Calculated properties

According to RPBE, the (0001) surface of LiPrCo26Ni14Al4B12 in R3m has a surface energy of 1.68 J/m^2.
According to the study of doping limits (r2SCAN, against HSE06's band edges), α-Ti<sub>4</sub>Bi<sub>2</sub>O<sub>11</sub> has an n-type doping limit below the conduction band minimum of 0.55 eV and a p-type doping limit above the VBM of 1.52 eV.
According to r2SCAN meta-GGA, Hf<sub>3</sub>BN in Pnma has a density of 12.95 g cm⁻³, an atomisation energy per atom of 7.21 eV atom⁻¹ and a DOS at the Fermi level of 0.455 per eV per atom.
According to r2SCAN meta-GGA, Mn<sub>2</sub>Sc in Cmcm has a compression modulus of 66 GPa.